Calculated properties

## Sr2Zn2Sb2O (#194), neutral Sr on the Zn site (Sr_Zn), 42-atom simulation cell, with respect to the elemental phases
DFT-LDA results
remark: doubtful: it includes the strain energy of another functional's geometry
energy of formation: -0.44 eV

## Sc2Pt3Al (#166), neutral Sc on the Al site (Sc_Al), 24-atom simulation cell, with respect to the elemental phases
r2SCAN+rVV10 results
energy of formation: 0.75 eV